DFT results

Cl at the Σ11 (113)[1-10] symmetric tilt grain boundary of fcc Rh (most stable site, solute coverage of 1 atom per 0.84 nm²) was studied in r²SCAN, where its r_min(Cl–Rh) measured from the solute equals 2.35 Å, its QTAIM charge of the Cl solute equals -0.41 e and its V_Vor(Cl solute) equals 14.9 Å3.